Compound	System	Theory	Contribution of nickel 3d atomic orbitals to the molecular orbital that loses an electron on vertical ionization [%]	Contribution of nickel 4s atomic orbitals to the molecular orbital that loses an electron on vertical ionization [%]	rms radius of the orbital vacated by ionization without geometry relaxation [angstrom]
gaseous NiMe2(tmeda)	name: dimethyl(tetramethylethylenediamine)nickel	ωB97M-V//ωB97X-D3(BJ)	88	8	0.9